DFT results

HSE06 hybrid DFT run on CaAu2 (No. 74) finished: lowest optical phonon frequency at Γ (imaginary shown as negative) = 42.29 cm^-1
CHGNet 0.3.0 (machine-learned potential) run on ilmenite-type MnNiO3 finished: lowest optical phonon frequency at Γ (imaginary shown as negative) = 140.8 cm^-1
SevenNet-0 (machine-learned potential) run on Mg9InSi2 (No. 123) finished: lowest optical phonon frequency at Γ (imaginary shown as negative) = 47.71 cm^-1
SevenNet-l3i5 (machine-learned potential) run on K2EuCdBiSb (I212121) finished: lowest optical phonon frequency at Γ (imaginary shown as negative) = 35.09 cm^-1
DFT (PBEsol) run on wurtzite ZnTe (P63mc), -1.2% biaxial strain in the (10-10) plane finished: lowest optical phonon frequency at Γ (imaginary shown as negative) = 37.33 cm^-1, direction-averaged optical dielectric constant = 8.735, directionally averaged long-wavelength refractive index = 2.956; vs experiment: unstrained ZnTe (cubic, point group -43m, F-43m): refractive index 3.01 (single crystal, at 616 nm); unstrained ZnTe (zincblende, F-43m): electronic permittivity 7.3
HSE06 hybrid DFT run on Zr5Zn (No. 189) finished: lowest optical phonon frequency at Γ (imaginary shown as negative) = 65.39 cm^-1
PET-OMat-S+D3(BJ) (machine-learned potential) run on BAlAs2 (No. 25) finished: lowest optical phonon frequency at Γ (imaginary shown as negative) = 55.87 cm^-1
SevenNet-l3i5 (machine-learned potential) run on SrPd7 (Fm-3m) finished: lowest optical phonon frequency at Γ (imaginary shown as negative) = 70.66 cm^-1